When gaseous SiHFI2 (name: fluorodiiodosilane) is calculated with ωB97X-D3(BJ), the angle between two Si–I bonds is 111 degrees.
When gaseous SiHBrI2⁻ (doublet, anion of: bromodiiodosilane) is calculated with ωB97X-D3(BJ), the angle between two Si–I bonds is 150 degrees.